First-principles data

We ran r2SCAN on CoAlRuCu (space group I4/mmm) (remark: doubtful: the cell and its end members may not have kept one structure) and found that its energy of mixing from CoRu2Cu and CoAl2Cu in the P4/mmm structure is -119.9 meV/atom.